crystal  space group  functional  remark  ΔHf [eV per atom]
CdZnAsCl  R3m  PBE+SOC  doubtful: it includes the strain energy of another functional's geometry  -0.42
HfNbN₂  P6̄m2  DFT-LDA  doubtful: it includes the strain energy of another functional's geometry  -1.85
RuPt  P4/mmm  MACE-MPA-0 (machine-learned potential)  -  0.08
Y₆Fe₄Pd₁₃  Im3̄m  GGA-PBE  -  -0.59
Ta₅VN₆  P6̄  r²SCAN  -  -1.33
cubic lead zirconate  Pm3̄m  SCAN  doubtful: it includes the strain energy of another functional's geometry  -2.73
InAsF₄  Cmmm  GGA-PBE  doubtful: it includes the strain energy of another functional's geometry  -1.83
In₆N₅P  Cm  PET-OMat-S (machine-learned potential)  -  0.06